Simulation summary

Tl<sub>4</sub>Mg<sub>3</sub>F<sub>10</sub> (I4/mmm, No. 139) | BSE on r2SCAN | linear dichroism of the F K edge: 1.59 Mb | depth of the F K edge's first peak under the conduction band by the Bethe-Salpeter equation: 0.3 eV